First-principles data

crystal, symmetry, case, method, remark, result
Ru6NbTa2Ti3, P-3m1, "neutral niobium-on-ruthenium antisite (next to 1 Nb, 3 Ta and 4 Ti), supercell size: 36 atoms", PBEsol, -, density of states within about 0.4 eV of the Fermi level 0.830 states/eV per atom
TiZrGeSi3, C222_1, "neutral zirconium-on-silicon antisite (14-fold site), supercell size: 36 atoms", r2SCAN, -, density of states within about 0.4 eV of the Fermi level 0.393 states/eV per atom
VNb4TaC3, P3m1, "oxygen on the carbon site (next to 3 Nb and 3 V), 1 of 12 replaced", r2SCAN+rVV10, -, density of states within about 0.4 eV of the Fermi level 0.409 states/eV per atom
ScAu2Al, Fm-3m, "neutral Al-on-Sc antisite, 32-atom cell", PBEsol, -, density of states within about 0.4 eV of the Fermi level 0.415 states/eV per atom
In3S4, I41/amd, "W substituting for In (6-fold site), 1 in 12", HSE06, -, density of states within about 0.4 eV of the Fermi level 0.206 states/eV per atom
HfTaVSi6, P2, "Ga substituting for Si (next to 1 Hf, 5 Si, 1 Ta and 3 V), 1 in 24", PBEsol, -, density of states within about 0.4 eV of the Fermi level 0.296 states/eV per atom
InZr7, Fm-3m, "neutral zirconium-on-indium antisite, supercell size: 32 atoms", HSE06, -, density of states within about 0.4 eV of the Fermi level 1.098 states/eV per atom
AlZr3C2 MAX phase, -, "indium on the zirconium site (6-fold site), 1 of 18 replaced", HISS, -, density of states within about 0.4 eV of the Fermi level 0.220 states/eV per atom
AlAuV4C2, P-6m2, -, r2SCAN+SOC, -, density of states within about 0.4 eV of the Fermi level 0.555 states/eV per atom
RuMo2V3, P4/mmm, "manganese on the ruthenium site, 1 of 4 replaced", HISS, -, density of states within about 0.4 eV of the Fermi level 0.416 states/eV per atom
MnRu7Si4, Cc, far pair, r2SCAN, -, density of states within about 0.4 eV of the Fermi level 0.657 states/eV per atom; spin polarisation near the Fermi level -1.14 %; net spin moment of the cell 6.399 μB; largest spin moment on one atom 3.264 μB
Nb2W6Mo3, C2/m, -, HSE06, -, density of states within about 0.4 eV of the Fermi level 0.374 states/eV per atom
Sn6CGe5, P1, "bismuth on the tin site (site 6 of 6), 1 of 12 replaced", HSE06, -, density of states within about 0.4 eV of the Fermi level 0.164 states/eV per atom
Ir6LaSr2Si6, Fmmm, -, PBEsol, doubtful: it relaxed to a cell whose proportions differ from the given one's by over 8%, density of states within about 0.4 eV of the Fermi level 0.317 states/eV per atom; energy of mixing from SrIr2Si2 and LaIr2Si2 in the I4/mmm structure -1.132 meV/atom
TaS2, R-3m, -, HSE06+D3(BJ), -, density of states within about 0.4 eV of the Fermi level 0.370 states/eV per atom
Mg5Rh6Cu, C2/m, "Pd substituting for Rh (next to 2 Cu, 6 Mg and 6 Rh), 1 in 12", LDA, -, density of states within about 0.4 eV of the Fermi level 0.857 states/eV per atom
PdSeS, P3m1, "P substituting for S, 1 in 9", TASK, -, density of states within about 0.4 eV of the Fermi level 0.321 states/eV per atom
Al2Ti, P6_3/mmc, -, PBEsol, -, density of states within about 0.4 eV of the Fermi level 0.506 states/eV per atom
Ga3AlFe6Re6, Fmm2, -, r2SCAN, -, density of states within about 0.4 eV of the Fermi level 0.662 states/eV per atom; spin polarisation near the Fermi level -8.53 %; largest spin moment on one atom 2.868 μB
Al2CoRh, Fm-3m, "gallium on the cobalt site, 1 of 8 replaced", HISS, -, density of states within about 0.4 eV of the Fermi level 0.285 states/eV per atom
Al6Ni3Co2Ru, P2/m, "indium on the aluminum site (site 2 of 3), doped with 4.17% indium", HSE06, -, density of states within about 0.4 eV of the Fermi level 0.256 states/eV per atom; spin polarisation near the Fermi level 0.89 %; net spin moment of the cell 9.82 μB; largest spin moment on one atom 1.423 μB
Ga2AuPt, P-3m1, "neutral gallium monovacancy, supercell size: 36 atoms", HSE06, -, density of states within about 0.4 eV of the Fermi level 0.284 states/eV per atom
Mo4WV3, P4/mmm, "neutral vanadium monovacancy (site 2 of 3), supercell size: 32 atoms", PBEsol, -, density of states within about 0.4 eV of the Fermi level 0.755 states/eV per atom
AgAl, Fd-3m, "Ge substituting for Al, 1 in 16", AM05, -, density of states within about 0.4 eV of the Fermi level 0.347 states/eV per atom